DFT results

Formula & Symmetry & System & Theory & Lowest optical-branch frequency at the BZ center (negative for an imaginary mode) [cm-1] \\
\hline
Bi₂O₂Te & I4/mmm, No. 139 & +1% uniaxial strain parallel to [001] & PET-MAD-S 1.6 (machine-learned potential) & 31.93 \\
Ga₄Cu₂Fe & I4/mmm, No. 139 & under biaxial strain of -2% in the (100) plane & MACE-MPA-0 (machine-learned potential) & 18.97 \\
GaBAs₂ & R3m, No. 160 & under an applied pressure of 2.5 GPa & HSE06 & 90.63 \\
4H-Ge & P6₃/mmc, No. 194 & under biaxial strain of +2.4% in the (112̄0) plane & Tersoff (force field) & 74.41 \\